* TaMoS2Se2 [Cm], sheet, 2 layers: PBE+D3(BJ) (remark: doubtful) work function 5.67 eV
* VCrP<sub>2</sub>Se<sub>8</sub> [C2], nanosheet, N = 2 layers: LDA work function 5.17 eV
* NbSTe [R3m], nanosheet, 1 layer thick: PBE+D3(BJ) (remark: doubtful) work function 4.89 eV
* (001)-oriented Ru<sub>2</sub>GeSi surface [P2<sub>1</sub>], 9.5-Å-thick slab: PBE work function 4.53 eV